DFT results

## Ag2TaNbO6 [R-3]
mBJ results
remark: doubtful
directional harmonic mean hole mass ⟨1/m_h*⟩⁻¹: 2.271 m_e

## SiC₃ [#44], uniaxial strain ∥ [100]: +3%, transverse dimensions constant
PBE+D3(BJ) results
directional harmonic mean hole mass ⟨1/m_h*⟩⁻¹: 0.542 m_e

## BaSrHf₂O₆ [#123]
LDA+U results
remark: doubtful
directional harmonic mean hole mass ⟨1/m_h*⟩⁻¹: 1.197 m_e

## SnSiO4 [P21]
GGA-PBE results
remark: doubtful
directional harmonic mean hole mass ⟨1/m_h*⟩⁻¹: 4.522 m_e